Computed values

[PBEsol+DMFT] Nb₂NiAl₃ [R3̄m]: largest local d moment surviving at long times in the paramagnet = 0.111 μ_B, maximum equal-time d-shell moment = 1.740 μ_B, effective mass enhancement = 1.149